compound	symmetry	case	functional	remark	result	lab value
rhombohedral Rb3Mo2N5	R-3c, no. 167	ISPIN = 1	HSE06	-	volume 23.0 Å³/atom	-
ullmannite-type IrSbSe	-	-	r2SCAN	-	density 10.80 g/cm³; energy above competing phases -120 meV/atom; cohesive energy 4.61 eV/atom	density 11.04 g/cm³ (pyrite type, 298 K, ordered, X-ray density)
orthorhombic CaMgZn2O4	Pmn21, no. 31	-	r2SCAN	-	bulk modulus 120 GPa	-
monoclinic ZrNb5C5 (101) surface	C2/m, no. 12	-	r2SCAN	-	surface energy 1.89 J/m2	-
Ag2MgGeTe4	Pc	-	r2SCAN+rVV10	-	shear modulus 13 GPa; Young's modulus 36 GPa	-
rhombohedral AuHgIn	R-3m, no. 166	-	r2SCAN, from the optical spectrum	-	plasma energy of the free electrons 7.38 eV	-
tetragonal In2TeSe4	I4/m, no. 87	-	r2SCAN+rVV10	-	lattice thermal conductivity along a at 300 K by the Boltzmann equation in r2SCAN 2.93 W/(m K); lattice thermal conductivity along b at 300 K by the Boltzmann equation in r2SCAN 2.93 W/(m K); lattice thermal conductivity along c at 300 K by the Boltzmann equation in r2SCAN 3.94 W/(m K); free path beyond which half of the heat is carried at 300 K by the Boltzmann equation in r2SCAN 50.4 nm; mean lattice thermal conductivity with one isotope of each element at 300 K by the Boltzmann equation in r2SCAN 3.30 W/(m K); share of the heat-carrying phonons' scattering that is by four-phonon collisions at 300 K by the Boltzmann equation in r2SCAN 11.3 %	-
hexagonal HfI2	P63/mmc, no. 194	temperature: 600, bands: hse06, carriers: electrons, doping: 19	phonons at Γ and the response to a field (r2SCAN+D4)	-	static permittivity, as AMSET was given it 10.8; polar phonon's effective energy 22 meV	-
rhombohedral SbSiSe3	R-3, no. 148	-	HSE06+D3	-	calculated band gap 0.82 eV	-
trigonal W8Se9S16	P-3, no. 147	-	r2SCAN+rVV10	-	bulk modulus 43 GPa	-
cubic K2TlAsTe3	P213, no. 198	temperature: 300, mass of: K, mass: 132.9	Boltzmann equation in r2SCAN+rVV10, with K's mass set to 132.9	-	share of the lattice thermal conductivity that is tunnelling between modes at 300 K by the Boltzmann equation in r2SCAN, with one element's mass changed 37.21 %; share of the heat-carrying phonons' scattering that is by four-phonon collisions at 300 K by the Boltzmann equation in r2SCAN, with one element's mass changed 10.0 %; free path beyond which half of the heat is carried at 300 K by the Boltzmann equation in r2SCAN, with one element's mass changed 12.1 nm; lattice thermal conductivity along a at 300 K by the Boltzmann equation in r2SCAN, with one element's mass changed 0.31 W/(m K); lattice thermal conductivity along b at 300 K by the Boltzmann equation in r2SCAN, with one element's mass changed 0.31 W/(m K); lattice thermal conductivity along c at 300 K by the Boltzmann equation in r2SCAN, with one element's mass changed 0.31 W/(m K)	-
ZnCl2	Ibam	(130) surface	r2SCAN+rVV10	perhaps lowered by a distortion	surface energy 0.10 J/m2	-
MnCoB2	Pmn21	-	PBEsol	-	energy of formation -0.46 eV/atom	-
monoclinic Hg3WO4	C2/c, no. 15	temperature: 600, bands: hse06, carriers: holes, doping: 19	AMSET without the carriers' screening of phonons (r2SCAN's bands fitted to HSE06's, with spin-orbit coupling)	-	Seebeck coefficient with 10¹⁹ holes per cm³ at 600 K by AMSET 319 μV/K; peak power factor with holes at 600 K by AMSET 2.5 μW/(cm K²); peak power factor with holes at 600 K by AMSET along the best axis 3.7 μW/(cm K²); ratio of the best axis's peak power factor with holes at 600 K by AMSET to the worst axis's at that doping 3.1; peak figure of merit with holes at 600 K for an assumed lattice 0.13	-
triclinic Cs6Lu8O12(O2)3	P-1, no. 2	-	r2SCAN	-	net moment 0.00 μB/atom	-
triclinic (C2H6)(CH4)(HCl)2(PBrF2)	P1, no. 1	(101) facet	r2SCAN+rVV10	-	surface energy 0.07 J/m2	-
rhombohedral Tl2RhIrS4	R-3m, no. 166	-	r2SCAN+rVV10	-	density 8.61 g/cm³; energy above competing phases 38 meV/atom; cohesive energy 4.29 eV/atom; states at Fermi level 0.16 per eV per atom	-
monoclinic RbAgIn2Te4	C2/c, no. 15	temperature: 300	r2SCAN	-	lattice thermal conductivity along c at 300 K by the Boltzmann equation in r2SCAN 0.22 W/(m K)	-
tetragonal Ca2BAsN4	I-4, no. 82	-	MPB, on r2SCAN with the gap of HSE06	-	shortest wavelength at which a waveguide's dispersion is anomalous 550 nm	-
PbY2Mn3Te14	P4mm	wavelength: 633, thickness: 10	r2SCAN+rVV10, for the best-conducting or the mean polarisation	-	energy of the lowest plasmon for the best-conducting or the mean polarisation 2.16 eV	-
trigonal Ba2Mg4BiSb3	P-3m1, no. 164	wavelength: 580, thickness: 500, diameter: 5, bias: 0, gap: HSE06, bands: semilocal	AMSET (on r2SCAN's bands)	-	mobility of electrons in the photodiode 46.7 cm²/(V s); mobility of holes in the photodiode 72.6 cm²/(V s)	-
tetragonal YS2 (yttrium disulfide)	P4/nmm, no. 129	(111) facet	r2SCAN+rVV10	-	work function 4.82 eV	-
monoclinic Np3O8 (trineptunium octoxide)	Pm, no. 6	gap: own, wavelength: 365, period: 100, width: 30, height: 150	Meep, on r2SCAN	-	wire-grid extinction ratio at 365 nm 15.4 dB; wire-grid transmittance at 365 nm 72 %	-
trigonal Zn6(BF4)2As3F	P31m, no. 157	-	r2SCAN+rVV10	-	net moment 0.00 μB/atom	-